First-principles data

[PBE] manganese trifluoride in Fd-3m: magnetic moment per atom = 1.00 μ_B/atom